Crystal	Symmetry	Theory	ΘD (elastic) [K]
Ti2Nb2CN3	Imm2	PBEsol	801.5
V4Ni	C2/m	PBEsol	456.0